Relaxed structures from a DFT study of interstitial Na at the Si core of the basal 90° Shockley partial in SiC (P63mc)

They can include metastable forms and reference structures, such as a clean host or a free molecule. Learned potentials proposed many of the starting structures, and made any amorphous part.

The defect in the dipole's cell (C448NaSi448, charge +3), relaxed in r2SCAN:
897
Lattice="19.5304 -20.1947 -1.4829 17.7455 20.1947 1.5496 0 0 12.3107" pbc="T T T"
C 7.011 -2.978 -0.084
Si 5.336 -2.252 -0.102
C 19.119 -17.96 -0.026
Si 20.925 -17.336 -0.03
C 15.709 -15.379 -0.006
C 20.991 -15.446 -0.007
Si 17.491 -14.769 -0.003
Si 22.787 -14.824 -0.002
C 17.505 -12.891 0.016
C 22.816 -12.921 0.023
Si 15.74 -12.261 0.017
Si 21.046 -12.281 0.022
Si 26.389 -12.32 0.046
C 10.427 -10.413 0.024
C 15.734 -10.389 0.034
C 21.049 -10.389 0.039
Si 13.96 -9.769 0.034
Si 19.27 -9.754 0.04
Si 24.612 -9.757 0.048
C 8.645 -7.95 0.004
Si 10.416 -7.351 0.037
C 31.8 -5.29 0.048
Si 6.935 -4.851 -0.033
Si 28.139 -4.631 0.026
C 33.784 -2.83 0.01
C 28.082 -2.671 -0.019
Si 32.058 -2.249 -0.001
C 26.395 -10.4 0.051
C 13.937 -7.896 0.051
C 19.243 -7.861 0.058
C 24.602 -7.84 0.06
C 29.967 -7.823 0.055
Si 15.691 -7.252 0.059
Si 21.012 -7.232 0.062
Si 26.381 -7.201 0.062
C 10.409 -5.505 0.061
C 15.638 -5.371 0.082
C 20.957 -5.34 0.08
C 26.355 -5.278 0.07
Si 12.135 -4.814 0.083
Si 17.384 -4.724 0.085
Si 22.721 -4.7 0.084
C 12.081 -2.931 0.13
C 17.271 -2.833 0.106
C 22.607 -2.802 0.107
Si 15.474 -2.215 0.119
Si 20.775 -2.187 0.106
Si 26.143 -2.114 0.077
C 15.252 -0.331 0.146
C 20.57 -0.303 0.124
Si 18.759 0.326 0.119
Si 23.981 0.369 0.143
Si 10.318 -2.405 0.155
C 25.754 -0.25 0.179
Si 13.424 0.281 0.194
Na 30.235 -0.861 0.347
C 9.896 -0.572 0.452
C 8.309 -0.557 1.101
C 4.439 -2.875 1.45
Si 7.89 -2.39 1.442
C 2.936 -0.316 1.417
Si 4.769 0.295 1.367
C 4.944 2.185 1.432
Si 6.786 2.768 1.439
Si 18.286 -17.309 1.52
C 23.662 -15.47 1.533
C 18.34 -15.427 1.533
Si 20.127 -14.8 1.537
Si 14.845 -14.748 1.543
Si 7.764 -7.347 1.537
C 7.777 -5.493 1.521
Si 2.72 -2.213 1.455
C 34.903 -0.282 1.51
C 28.47 -0.197 1.48
Si 36.726 0.346 1.512
Si 31.922 0.617 1.524
C 31.634 2.378 1.523
Si 28.165 3.022 1.521
Si 33.447 2.969 1.525
C 6.823 4.676 1.494
Si 29.946 5.464 1.545
Si 10.427 10.431 1.545
C 15.798 12.312 1.535
C 21.098 12.284 1.534
Si 17.585 12.929 1.53
Si 22.871 12.888 1.535
Si 12.235 12.974 1.539
C 17.644 14.827 1.511
C 22.907 14.764 1.512
Si 14.112 15.457 1.515
Si 19.44 15.451 1.504
C 19.557 17.351 1.474
Si 17.823 17.996 1.477
C 14.857 -12.881 1.555
C 20.154 -12.907 1.557
C 25.489 -12.947 1.577
Si 13.091 -12.257 1.555
Si 18.39 -12.269 1.56
Si 23.714 -12.298 1.568
C 13.085 -10.4 1.569
C 18.387 -10.387 1.576
C 23.72 -10.393 1.583
Si 11.31 -9.798 1.566
Si 16.612 -9.756 1.577
Si 21.938 -9.756 1.582
Si 27.286 -9.759 1.594
C 11.298 -7.941 1.576
C 16.583 -7.871 1.595
C 21.918 -7.853 1.598
C 27.285 -7.827 1.6
Si 13.049 -7.291 1.592
Si 18.345 -7.239 1.6
Si 23.693 -7.221 1.602
Si 29.067 -7.19 1.594
C 13.014 -5.421 1.618
C 18.287 -5.353 1.62
C 23.65 -5.317 1.619
C 29.061 -5.239 1.587
Si 9.54 -4.914 1.601
Si 14.746 -4.748 1.626
Si 20.042 -4.715 1.623
Si 25.423 -4.67 1.623
Si 30.88 -4.647 1.582
C 19.925 -2.821 1.643
C 30.91 -2.691 1.562
Si 18.114 -2.2 1.646
Si 28.8 -2.17 1.629
Si 34.695 -2.189 1.551
C 10.511 2.087 1.647
C 15.936 2.204 1.644
C 21.249 2.229 1.633
C 26.471 2.31 1.6
Si 12.304 2.77 1.645
Si 17.696 2.84 1.632
Si 22.979 2.881 1.627
C 12.237 4.674 1.602
C 17.613 4.728 1.604
C 22.922 4.759 1.6
C 28.181 4.857 1.55
Si 8.63 5.285 1.561
Si 14.02 5.332 1.6
Si 19.375 5.368 1.599
Si 24.659 5.432 1.589
C 8.636 7.219 1.555
C 13.991 7.242 1.577
C 19.338 7.259 1.578
C 24.643 7.298 1.575
C 29.953 7.323 1.563
Si 12.203 7.862 1.569
Si 17.556 7.88 1.575
Si 22.866 7.896 1.574
Si 28.177 7.931 1.565
C 12.204 9.781 1.553
C 17.549 9.773 1.556
C 22.855 9.766 1.56
Si 15.775 10.406 1.552
Si 21.087 10.398 1.554
Si 26.394 10.385 1.564
C 9.556 -3.085 1.665
C 14.647 -2.857 1.656
C 25.334 -2.755 1.655
Si 12.863 -2.257 1.678
Si 23.46 -2.166 1.652
C 17.916 -0.315 1.66
C 23.223 -0.284 1.696
Si 16.1 0.312 1.676
Si 21.406 0.34 1.668
Si 26.6 0.436 1.675
C 12.575 -0.375 1.76
Si 10.705 0.187 1.891
Si 7.498 0.208 2.748
C 5.622 -0.359 2.878
Si 6.934 -4.851 3.045
C 7.011 -2.978 2.994
Si 5.336 -2.252 2.976
C 32.262 -0.249 3.044
Si 2.092 0.326 2.967
Si 29.072 0.609 2.988
C 7.689 2.106 2.968
C 2.25 2.216 2.988
Si 4.069 2.829 2.98
Si 5.937 5.331 3.035
C 20.289 14.808 3.047
Si 22.073 15.423 3.042
Si 16.786 15.461 3.048
C 16.904 17.367 3.027
C 19.117 -17.963 3.056
Si 20.922 -17.338 3.051
C 15.697 -15.412 3.073
C 20.99 -15.447 3.072
Si 17.477 -14.785 3.078
Si 22.786 -14.824 3.077
C 17.501 -12.9 3.094
C 22.816 -12.921 3.102
Si 15.74 -12.261 3.098
Si 21.046 -12.282 3.101
Si 26.389 -12.32 3.124
C 10.426 -10.412 3.101
C 15.734 -10.39 3.112
C 21.049 -10.39 3.118
C 26.395 -10.401 3.129
Si 13.961 -9.769 3.112
Si 19.27 -9.755 3.119
Si 24.612 -9.759 3.126
C 8.645 -7.949 3.082
C 13.936 -7.896 3.128
C 19.243 -7.861 3.136
C 24.601 -7.842 3.139
C 29.967 -7.827 3.132
Si 10.416 -7.351 3.115
Si 15.69 -7.253 3.137
Si 21.013 -7.233 3.14
Si 26.379 -7.206 3.143
C 10.409 -5.505 3.138
C 31.797 -5.302 3.107
C 33.72 -2.799 3.075
Si 31.945 -2.163 3.073
Si 34.14 0.384 3.065
C 34.231 2.265 3.065
C 29.025 2.398 3.062
Si 9.548 2.692 3.139
Si 25.587 2.947 3.147
Si 30.801 2.993 3.096
C 9.53 4.627 3.118
C 14.935 4.713 3.144
C 20.275 4.738 3.141
C 25.557 4.809 3.117
C 30.816 4.834 3.086
Si 11.322 5.296 3.131
Si 16.707 5.355 3.138
Si 22.026 5.384 3.134
Si 27.298 5.473 3.093
C 11.31 7.221 3.11
C 16.67 7.255 3.117
C 21.995 7.267 3.115
C 27.295 7.325 3.101
Si 9.53 7.86 3.095
Si 14.883 7.873 3.113
Si 20.217 7.885 3.113
Si 25.517 7.917 3.108
C 9.534 9.787 3.084
C 14.88 9.776 3.094
C 20.206 9.768 3.096
C 25.51 9.773 3.103
Si 13.103 10.414 3.089
Si 18.437 10.403 3.092
Si 23.735 10.388 3.096
C 13.122 12.335 3.075
C 18.456 12.301 3.072
C 23.737 12.26 3.078
Si 14.921 12.937 3.073
Si 20.235 12.918 3.069
C 14.976 14.841 3.058
C 15.638 -5.372 3.16
C 20.957 -5.341 3.158
C 26.353 -5.286 3.158
Si 12.134 -4.814 3.16
Si 17.383 -4.725 3.163
Si 22.721 -4.701 3.164
Si 28.139 -4.657 3.155
C 12.081 -2.931 3.207
C 17.27 -2.834 3.184
C 22.608 -2.804 3.188
C 28.066 -2.712 3.202
Si 10.318 -2.405 3.233
Si 15.474 -2.216 3.196
Si 20.777 -2.19 3.184
Si 26.182 -2.116 3.222
C 15.251 -0.331 3.223
C 20.575 -0.306 3.2
Si 18.761 0.325 3.196
Si 24.076 0.38 3.226
C 13.245 2.173 3.196
C 18.604 2.217 3.173
C 23.883 2.257 3.165
Si 15.016 2.82 3.178
Si 20.351 2.854 3.166
C 25.976 -0.22 3.29
Si 13.424 0.281 3.272
C 9.896 -0.572 3.53
C 8.309 -0.557 4.179
Si 4.769 0.294 4.446
C 4.439 -2.875 4.527
Si 7.89 -2.39 4.519
Si 2.72 -2.213 4.533
C 2.936 -0.317 4.496
C 29.711 -0.229 4.454
C 4.944 2.185 4.51
Si 6.786 2.768 4.517
C 18.017 19.896 4.535
Si 18.265 -17.321 4.598
C 23.661 -15.471 4.611
C 18.334 -15.435 4.612
Si 14.84 -14.76 4.617
Si 20.121 -14.805 4.615
C 14.858 -12.886 4.632
C 20.152 -12.91 4.635
Si 13.093 -12.258 4.634
Si 18.387 -12.274 4.637
Si 23.714 -12.298 4.646
C 13.086 -10.399 4.647
Si 11.31 -9.798 4.643
Si 7.764 -7.347 4.615
C 7.777 -5.493 4.598
C 30.996 -2.765 4.63
Si 34.672 -2.192 4.618
Si 29.206 -2.102 4.624
C 34.896 -0.29 4.602
Si 36.717 0.343 4.596
Si 31.48 0.41 4.592
C 31.608 2.287 4.604
Si 33.39 2.908 4.616
Si 28.164 3.044 4.641
C 6.823 4.676 4.572
C 28.185 4.874 4.623
Si 8.63 5.285 4.639
Si 29.949 5.474 4.633
C 8.636 7.219 4.633
C 24.645 7.294 4.646
C 29.954 7.329 4.642
Si 12.204 7.862 4.647
Si 22.867 7.895 4.65
Si 28.177 7.932 4.642
C 12.204 9.78 4.629
C 17.549 9.773 4.634
C 22.856 9.765 4.637
Si 10.427 10.429 4.623
Si 15.775 10.405 4.63
Si 21.087 10.397 4.632
Si 26.394 10.386 4.641
C 15.798 12.311 4.613
C 21.098 12.284 4.612
Si 17.586 12.929 4.608
Si 22.871 12.888 4.612
Si 12.235 12.971 4.608
C 17.644 14.826 4.589
C 22.907 14.764 4.59
Si 14.093 15.481 4.587
Si 19.44 15.451 4.582
C 19.558 17.351 4.552
Si 17.824 17.996 4.559
C 25.488 -12.947 4.655
C 18.386 -10.39 4.654
C 23.721 -10.392 4.662
Si 16.611 -9.757 4.655
Si 21.938 -9.756 4.661
Si 27.287 -9.759 4.672
C 11.298 -7.941 4.654
C 16.582 -7.871 4.673
C 21.919 -7.853 4.677
C 27.289 -7.828 4.678
Si 13.049 -7.291 4.669
Si 18.344 -7.24 4.678
Si 23.694 -7.22 4.681
Si 29.075 -7.198 4.677
C 13.014 -5.421 4.695
C 18.286 -5.354 4.698
C 23.65 -5.317 4.698
C 29.089 -5.261 4.673
Si 9.54 -4.914 4.679
Si 14.746 -4.748 4.703
Si 20.041 -4.715 4.701
Si 25.421 -4.664 4.706
Si 30.92 -4.68 4.655
C 9.556 -3.085 4.743
C 14.646 -2.857 4.733
C 19.923 -2.822 4.719
C 25.321 -2.754 4.743
Si 18.113 -2.2 4.723
Si 23.464 -2.166 4.731
C 17.915 -0.315 4.734
Si 21.423 0.341 4.73
C 10.511 2.086 4.725
C 15.936 2.204 4.721
C 21.255 2.229 4.705
C 26.445 2.387 4.701
Si 12.304 2.77 4.722
Si 17.696 2.84 4.708
Si 22.987 2.879 4.702
C 12.237 4.674 4.68
C 17.613 4.728 4.681
C 22.924 4.758 4.673
Si 14.02 5.332 4.677
Si 19.375 5.368 4.675
Si 24.663 5.426 4.658
C 13.991 7.242 4.654
C 19.338 7.259 4.655
Si 17.556 7.88 4.652
Si 12.863 -2.257 4.756
C 12.575 -0.375 4.838
C 23.256 -0.281 4.752
Si 16.099 0.312 4.752
Si 26.654 0.551 4.922
Si 10.705 0.187 4.968
Si 7.498 0.208 5.825
Si 28.847 0.555 5.924
C 5.623 -0.359 5.956
Si 2.088 0.325 6.045
C 7.689 2.106 6.046
C 19.111 -17.966 6.132
Si 20.916 -17.34 6.127
C 20.988 -15.449 6.149
Si 6.934 -4.851 6.123
C 7.012 -2.979 6.072
Si 5.337 -2.253 6.053
C 32.266 -0.265 6.11
Si 34.062 0.36 6.139
C 2.249 2.215 6.066
C 34.218 2.246 6.145
C 29.023 2.396 6.134
Si 4.068 2.828 6.058
Si 5.936 5.331 6.113
C 13.121 12.335 6.15
C 18.456 12.301 6.15
Si 14.918 12.942 6.147
Si 20.234 12.918 6.147
C 14.969 14.847 6.127
C 20.288 14.808 6.125
Si 22.072 15.423 6.12
Si 16.78 15.463 6.123
C 16.892 17.367 6.098
C 15.693 -15.419 6.15
Si 17.471 -14.79 6.153
Si 22.784 -14.825 6.154
C 17.5 -12.903 6.172
C 22.815 -12.922 6.179
Si 15.739 -12.264 6.174
Si 21.044 -12.284 6.178
Si 26.389 -12.32 6.202
C 10.426 -10.411 6.179
C 15.734 -10.391 6.19
C 21.049 -10.39 6.195
C 26.396 -10.4 6.207
Si 13.961 -9.77 6.19
Si 19.27 -9.756 6.196
Si 24.615 -9.754 6.203
C 8.645 -7.95 6.159
C 13.936 -7.896 6.206
C 19.243 -7.862 6.214
C 24.609 -7.834 6.216
C 29.971 -7.834 6.213
Si 10.416 -7.352 6.192
Si 15.69 -7.253 6.215
Si 21.013 -7.232 6.218
Si 26.39 -7.192 6.219
C 10.409 -5.505 6.216
C 15.638 -5.372 6.237
C 20.957 -5.34 6.236
C 26.374 -5.261 6.231
C 31.808 -5.318 6.194
Si 12.134 -4.814 6.238
Si 17.383 -4.725 6.24
Si 22.72 -4.699 6.24
Si 28.168 -4.6 6.202
C 33.734 -2.81 6.161
C 28.167 -2.605 6.176
Si 31.973 -2.159 6.161
C 18.604 2.217 6.247
C 23.869 2.259 6.247
Si 9.548 2.692 6.216
Si 20.351 2.854 6.239
Si 25.563 2.977 6.236
Si 30.778 2.965 6.151
C 9.53 4.627 6.196
C 14.935 4.712 6.222
C 20.275 4.738 6.216
C 25.547 4.832 6.202
C 30.817 4.825 6.16
Si 11.322 5.295 6.209
Si 16.707 5.355 6.216
Si 22.026 5.385 6.209
Si 27.295 5.478 6.173
C 11.311 7.221 6.188
C 16.67 7.255 6.194
C 21.996 7.268 6.191
C 27.295 7.33 6.178
Si 9.531 7.86 6.173
Si 14.883 7.872 6.19
Si 20.217 7.885 6.19
Si 25.516 7.918 6.184
C 9.535 9.786 6.162
C 14.88 9.776 6.171
C 20.206 9.769 6.173
C 25.509 9.774 6.18
Si 13.103 10.414 6.165
Si 18.437 10.404 6.169
Si 23.734 10.389 6.173
C 23.737 12.26 6.156
C 12.081 -2.931 6.285
C 17.269 -2.833 6.26
C 22.603 -2.802 6.261
Si 10.319 -2.405 6.311
Si 15.473 -2.216 6.274
Si 20.775 -2.189 6.258
Si 26.209 -2.086 6.273
C 15.251 -0.331 6.3
C 20.578 -0.304 6.264
Si 13.424 0.281 6.349
Si 18.763 0.326 6.266
Si 24.046 0.373 6.316
C 13.245 2.173 6.273
Si 15.017 2.82 6.255
C 25.859 -0.222 6.407
C 9.896 -0.572 6.608
C 8.31 -0.558 7.257
C 29.621 -0.196 7.499
Si 4.769 0.294 7.523
C 4.438 -2.875 7.604
Si 7.891 -2.39 7.597
Si 2.719 -2.214 7.609
C 2.935 -0.317 7.573
Si 31.413 0.396 7.615
C 4.944 2.184 7.587
Si 6.786 2.768 7.594
C 19.554 17.351 7.628
Si 17.816 17.995 7.634
C 18.012 19.893 7.614
Si 18.261 -17.322 7.67
C 23.661 -15.471 7.688
C 18.332 -15.436 7.689
Si 14.837 -14.762 7.689
Si 20.12 -14.806 7.691
C 14.856 -12.888 7.709
C 20.151 -12.91 7.712
C 25.488 -12.947 7.733
Si 13.092 -12.259 7.709
Si 18.386 -12.274 7.713
Si 23.714 -12.297 7.723
C 13.085 -10.4 7.725
C 18.385 -10.39 7.731
C 23.722 -10.391 7.738
Si 11.31 -9.799 7.721
Si 16.611 -9.757 7.732
Si 21.939 -9.755 7.737
Si 27.288 -9.757 7.749
C 11.298 -7.942 7.732
Si 7.764 -7.347 7.692
Si 13.049 -7.291 7.747
Si 29.074 -7.188 7.747
C 7.777 -5.493 7.676
C 29.087 -5.242 7.738
Si 30.918 -4.67 7.73
C 30.993 -2.758 7.706
Si 34.677 -2.187 7.694
Si 29.204 -2.061 7.671
C 34.888 -0.29 7.672
Si 36.7 0.339 7.672
C 31.592 2.279 7.674
Si 33.372 2.896 7.683
Si 28.16 3.031 7.689
C 6.823 4.676 7.65
C 28.18 4.872 7.699
Si 8.63 5.285 7.716
Si 24.653 5.444 7.736
Si 29.947 5.466 7.702
C 8.636 7.218 7.711
C 13.992 7.241 7.732
C 19.339 7.259 7.732
C 24.641 7.306 7.725
C 29.953 7.326 7.718
Si 12.205 7.861 7.724
Si 17.557 7.881 7.73
Si 22.864 7.9 7.727
Si 28.178 7.933 7.719
C 12.206 9.779 7.707
C 17.549 9.773 7.711
C 22.854 9.768 7.714
Si 10.429 10.427 7.702
Si 15.775 10.407 7.707
Si 21.086 10.399 7.709
Si 26.393 10.385 7.719
C 15.796 12.314 7.688
C 21.098 12.285 7.69
Si 17.584 12.93 7.685
Si 22.87 12.889 7.69
Si 12.239 12.965 7.69
C 17.641 14.827 7.665
C 22.907 14.764 7.667
Si 14.099 15.478 7.668
Si 19.437 15.451 7.659
C 16.582 -7.871 7.75
C 21.921 -7.851 7.753
C 27.291 -7.824 7.754
Si 18.344 -7.239 7.755
Si 23.697 -7.217 7.757
C 13.014 -5.421 7.773
C 18.286 -5.353 7.775
C 23.653 -5.314 7.773
Si 9.54 -4.914 7.756
Si 14.746 -4.748 7.781
Si 20.04 -4.714 7.777
Si 25.428 -4.658 7.775
C 9.556 -3.085 7.821
C 14.647 -2.856 7.811
C 19.921 -2.821 7.794
C 25.334 -2.753 7.798
Si 12.863 -2.257 7.833
Si 18.112 -2.199 7.799
Si 23.461 -2.163 7.799
C 17.916 -0.314 7.808
C 23.204 -0.283 7.829
Si 16.1 0.312 7.828
Si 21.399 0.341 7.807
C 10.511 2.086 7.802
C 15.936 2.204 7.798
C 21.242 2.23 7.782
C 26.428 2.391 7.776
Si 12.304 2.77 7.8
Si 17.696 2.84 7.784
Si 22.971 2.883 7.776
C 12.238 4.674 7.757
C 17.614 4.728 7.758
C 22.918 4.762 7.751
Si 14.02 5.332 7.755
Si 19.376 5.368 7.752
C 12.576 -0.375 7.916
Si 10.705 0.187 8.046
Si 26.602 0.549 8
Si 7.498 0.208 8.903
C 5.623 -0.359 9.033
Si 28.802 0.556 8.986
C 7.011 -2.979 9.149
Si 5.336 -2.253 9.131
Si 2.088 0.324 9.12
C 7.689 2.106 9.123
C 2.249 2.215 9.142
Si 4.068 2.828 9.134
C 19.115 -17.964 9.205
Si 20.921 -17.338 9.201
C 15.693 -15.414 9.227
C 20.99 -15.448 9.225
Si 17.474 -14.786 9.229
Si 22.786 -14.824 9.23
C 17.5 -12.901 9.25
Si 15.739 -12.263 9.249
C 8.645 -7.95 9.237
Si 6.934 -4.851 9.2
C 33.731 -2.806 9.242
C 28.142 -2.615 9.225
Si 31.966 -2.153 9.228
C 32.225 -0.259 9.171
Si 34.043 0.361 9.194
C 34.212 2.245 9.219
C 29.006 2.397 9.209
Si 30.765 2.962 9.208
C 30.813 4.823 9.236
Si 5.936 5.331 9.19
Si 27.291 5.483 9.241
C 9.534 9.785 9.24
C 14.881 9.775 9.249
Si 13.104 10.413 9.245
Si 18.436 10.404 9.247
C 13.124 12.331 9.231
C 18.455 12.301 9.227
C 23.737 12.26 9.234
Si 14.919 12.941 9.226
Si 20.234 12.918 9.224
C 14.972 14.844 9.209
C 20.288 14.808 9.202
Si 22.072 15.422 9.197
Si 16.781 15.463 9.202
C 16.895 17.365 9.179
C 22.815 -12.921 9.256
Si 21.045 -12.282 9.254
Si 26.389 -12.319 9.279
C 10.426 -10.413 9.257
C 15.733 -10.391 9.267
C 21.049 -10.39 9.271
C 26.396 -10.399 9.284
Si 13.96 -9.77 9.267
Si 19.27 -9.755 9.272
Si 24.615 -9.754 9.28
C 13.936 -7.896 9.284
C 19.243 -7.861 9.29
C 24.607 -7.835 9.293
C 29.97 -7.829 9.287
Si 10.416 -7.352 9.27
Si 15.69 -7.252 9.292
Si 21.012 -7.232 9.294
Si 26.389 -7.193 9.295
C 10.409 -5.505 9.294
C 15.638 -5.372 9.315
C 20.956 -5.34 9.312
C 26.37 -5.266 9.304
C 31.806 -5.312 9.272
Si 12.135 -4.814 9.316
Si 17.383 -4.724 9.318
Si 22.719 -4.7 9.315
Si 28.16 -4.605 9.266
C 17.271 -2.832 9.339
C 22.599 -2.804 9.332
Si 20.771 -2.187 9.333
Si 26.181 -2.091 9.337
C 20.562 -0.303 9.344
Si 18.755 0.326 9.346
C 18.601 2.217 9.327
C 23.851 2.262 9.319
Si 9.549 2.692 9.294
Si 15.017 2.82 9.333
Si 20.347 2.855 9.319
Si 25.539 2.996 9.295
C 9.53 4.627 9.273
C 14.935 4.712 9.299
C 20.274 4.739 9.295
C 25.539 4.846 9.274
Si 11.322 5.296 9.287
Si 16.708 5.355 9.294
Si 22.025 5.386 9.288
C 11.311 7.221 9.265
C 16.671 7.254 9.272
C 21.996 7.269 9.27
C 27.293 7.334 9.254
Si 9.531 7.86 9.251
Si 14.884 7.872 9.268
Si 20.217 7.886 9.268
Si 25.514 7.92 9.263
C 20.206 9.769 9.251
C 25.508 9.775 9.259
Si 23.734 10.389 9.251
C 12.081 -2.931 9.363
Si 10.319 -2.405 9.388
Si 15.474 -2.215 9.352
C 15.253 -0.331 9.378
Si 13.425 0.281 9.427
Si 23.992 0.372 9.379
C 13.245 2.173 9.351
C 25.783 -0.232 9.456
C 9.896 -0.572 9.685
C 8.31 -0.558 10.334
C 2.937 -0.317 10.649
C 29.569 -0.189 10.621
Si 4.769 0.294 10.6
Si 18.283 -17.309 10.745
C 4.439 -2.875 10.682
Si 7.89 -2.39 10.675
Si 2.72 -2.213 10.687
Si 29.147 -2.105 10.71
C 34.887 -0.291 10.732
Si 36.712 0.343 10.741
Si 31.414 0.431 10.665
C 4.944 2.185 10.664
C 31.594 2.29 10.746
Si 6.786 2.768 10.672
Si 28.14 3.057 10.739
C 6.823 4.676 10.727
C 17.643 14.826 10.743
C 22.907 14.764 10.745
Si 14.098 15.479 10.744
Si 19.439 15.451 10.736
C 19.558 17.35 10.706
Si 17.822 17.995 10.708
C 18.014 19.893 10.687
C 23.662 -15.47 10.766
C 18.339 -15.428 10.766
Si 14.838 -14.753 10.762
Si 20.126 -14.801 10.767
C 14.855 -12.884 10.786
C 20.154 -12.907 10.789
C 25.489 -12.946 10.81
Si 13.09 -12.258 10.787
Si 18.389 -12.269 10.789
Si 23.714 -12.297 10.8
C 13.085 -10.4 10.803
C 18.387 -10.387 10.808
C 23.721 -10.392 10.815
Si 11.309 -9.799 10.799
Si 16.612 -9.756 10.809
Si 21.938 -9.756 10.814
Si 27.287 -9.757 10.826
C 11.298 -7.942 10.809
C 16.583 -7.871 10.828
C 21.918 -7.853 10.83
C 27.289 -7.824 10.832
Si 7.764 -7.347 10.77
Si 13.049 -7.291 10.825
Si 18.345 -7.239 10.832
Si 23.693 -7.221 10.834
Si 29.073 -7.19 10.821
C 7.777 -5.493 10.754
C 23.646 -5.32 10.849
C 29.083 -5.245 10.81
Si 9.54 -4.914 10.834
Si 25.417 -4.671 10.846
Si 30.914 -4.672 10.806
C 30.991 -2.744 10.793
Si 34.692 -2.191 10.758
C 26.396 2.424 10.829
Si 33.379 2.906 10.75
C 12.238 4.674 10.835
C 17.614 4.728 10.837
C 22.919 4.762 10.832
C 28.174 4.884 10.774
Si 8.63 5.285 10.794
Si 14.02 5.332 10.833
Si 19.375 5.368 10.831
Si 24.657 5.435 10.821
Si 29.946 5.469 10.774
C 8.636 7.219 10.788
C 13.992 7.242 10.81
C 19.339 7.259 10.811
C 24.643 7.3 10.808
C 29.953 7.327 10.796
Si 12.204 7.862 10.803
Si 17.557 7.88 10.808
Si 22.865 7.897 10.807
Si 28.176 7.931 10.797
C 12.205 9.78 10.786
C 17.549 9.773 10.789
C 22.855 9.767 10.793
Si 10.428 10.429 10.778
Si 15.775 10.405 10.785
Si 21.086 10.398 10.787
Si 26.393 10.385 10.797
C 15.798 12.311 10.767
C 21.098 12.284 10.767
Si 17.585 12.929 10.763
Si 22.87 12.889 10.768
Si 12.238 12.968 10.767
C 13.014 -5.421 10.851
C 18.287 -5.353 10.853
Si 14.746 -4.747 10.859
Si 20.042 -4.714 10.856
C 9.556 -3.085 10.898
C 14.647 -2.856 10.889
C 19.925 -2.819 10.874
C 25.306 -2.769 10.859
Si 12.864 -2.257 10.911
Si 18.114 -2.199 10.879
Si 23.444 -2.164 10.872
C 17.916 -0.314 10.891
C 23.179 -0.283 10.908
Si 16.1 0.312 10.908
Si 21.386 0.34 10.888
C 10.512 2.087 10.88
C 15.936 2.204 10.877
C 21.241 2.231 10.863
Si 12.304 2.77 10.878
Si 17.696 2.84 10.864
Si 22.971 2.883 10.857
C 12.576 -0.375 10.993
Si 26.472 0.574 10.99
Si 10.706 0.187 11.124
Si 28.545 0.664 11.948
Si 7.498 0.208 11.98
C 5.622 -0.359 12.111
Si 2.091 0.325 12.196
C 7.689 2.106 12.201
C 2.25 2.216 12.219
Si 4.069 2.829 12.211
C 32.267 -0.24 12.261
Si 34.126 0.385 12.264
C 34.229 2.265 12.294
C 29.002 2.41 12.275
Si 30.766 2.968 12.265
C 30.811 4.822 12.313
Si 5.937 5.332 12.268
Si 27.295 5.473 12.328
C 11.31 7.222 12.343
C 16.67 7.255 12.35
C 21.995 7.268 12.349
C 27.295 7.326 12.337
Si 9.531 7.861 12.328
Si 14.883 7.873 12.346
Si 20.217 7.885 12.347
Si 25.516 7.917 12.344
C 9.534 9.788 12.317
C 14.879 9.777 12.327
C 20.206 9.769 12.329
C 25.509 9.773 12.337
Si 13.102 10.415 12.324
Si 18.437 10.403 12.325
Si 23.735 10.388 12.329
C 13.121 12.337 12.312
C 18.456 12.301 12.305
C 23.737 12.26 12.311
Si 14.92 12.937 12.302
Si 20.234 12.918 12.302
C 14.974 14.84 12.284
C 20.288 14.808 12.28
Si 22.072 15.423 12.275
Si 16.785 15.46 12.279
C 16.903 17.365 12.254
C 13.245 2.173 12.429
C 18.602 2.217 12.407
C 23.86 2.258 12.403
Si 9.549 2.692 12.372
Si 15.017 2.82 12.411
Si 20.349 2.854 12.4
Si 25.559 2.97 12.386
C 9.53 4.627 12.351
C 14.935 4.713 12.377
C 20.275 4.738 12.375
C 25.547 4.825 12.367
Si 11.322 5.296 12.364
Si 16.707 5.355 12.372
Si 22.025 5.385 12.368
C 18.015 19.895 13.763
